[AM05] Ba2AgCu (R3m), (11-20) surface, 6.9 Å film: surface energy = 0.68 J/m^2